[DFT-r2SCAN] orthorhombic KScCuO3 [Imm2, No. 44]: average DOS within approximately ±0.2 eV of the Fermi level = 0.158 states/eV per atom
[revTPSS] hexagonal TiNbCo6 [P-6m2, No. 187], [0001]–[1-100] shear strain: +0.75%: average DOS within approximately ±0.2 eV of the Fermi level = 0.936 states/eV per atom, maximum local spin moment = 0.001 μB
[DFT-PBEsol] tetragonal TiTaCo3Al3 [P-4m2, No. 115]: average DOS within approximately ±0.2 eV of the Fermi level = 1.065 states/eV per atom, spin polarization near the Fermi level = -0.90 %, maximum local spin moment = 0.128 μB
[LAK] tetragonal MoGeNi [I4mm, No. 107]: average DOS within approximately ±0.2 eV of the Fermi level = 0.489 states/eV per atom, mean Fermi speed = 3.463 10⁵ m/s
[PW91] HgSiBi2 [P3m1]: average DOS within approximately ±0.2 eV of the Fermi level = 0.515 states/eV per atom, mean Fermi speed = 4.528 10⁵ m/s
[r2SCAN+rVV10] trigonal SnSi2Ge3 [P3m1, No. 156], +1% (0001) biaxial strain: average DOS within approximately ±0.2 eV of the Fermi level = 0.021 states/eV per atom
[DFT (LDA)] W3Mo2 [Fmmm], -3.6% biaxial strain in the (100) plane: average DOS within approximately ±0.2 eV of the Fermi level = 0.543 states/eV per atom
[DFT-PBEsol] tetragonal Sr2TiRuO6 [I4/m, No. 87]: average DOS within approximately ±0.2 eV of the Fermi level = 0.288 states/eV per atom, spin polarization near the Fermi level = -48.68 %, maximum local spin moment = 1.319 μB
[SCAN] monoclinic VCrH [Cm, No. 8], +4.5% (001) biaxial strain: average DOS within approximately ±0.2 eV of the Fermi level = 0.523 states/eV per atom, mean Fermi speed = 3.368 10⁵ m/s
[DFT-PBE] hexagonal Ta2CrCN2 [P-6m2, No. 187]: average DOS within approximately ±0.2 eV of the Fermi level = 0.457 states/eV per atom
[DFT (LDA)] trigonal Ti2PtS2Se4 [P3m1, No. 156]: average DOS within approximately ±0.2 eV of the Fermi level = 0.256 states/eV per atom
[DFT-PBE] rhombohedral Hf3Zr2CN4 [R3m, No. 160], +1% (10-10) biaxial strain: average DOS within approximately ±0.2 eV of the Fermi level = 0.302 states/eV per atom
[LDA (VWN)] niobium disulfide (NbS2), freestanding sheet: average DOS within approximately ±0.2 eV of the Fermi level = 0.883 states/eV per atom
[DFT-PBEsol] rhombohedral InCo3BiS2 [R-3m, No. 166], -3% (0001) biaxial strain: average DOS within approximately ±0.2 eV of the Fermi level = 0.522 states/eV per atom, spin polarization near the Fermi level = 20.99 %, maximum local spin moment = 0.255 μB, strain energy = 22.12 meV per atom, average in-plane stress (tensile positive) = -7.842 GPa
[optB88-vdW] cubic Cu2NiBi [Fm-3m, No. 225]: average DOS within approximately ±0.2 eV of the Fermi level = 0.376 states/eV per atom, mean Fermi speed = 6.025 10⁵ m/s
[TPSS] hexagonal iron palladium (FePd) [P6_3/mmc, No. 194]: average DOS within approximately ±0.2 eV of the Fermi level = 0.773 states/eV per atom, mean Fermi speed = 3.768 10⁵ m/s, spin polarization near the Fermi level = -64.31 %, maximum local spin moment = 2.889 μB; vs lab value: FePd (P4/mmm): ordered moment 2.9 μB (for Fe, neutron diffraction)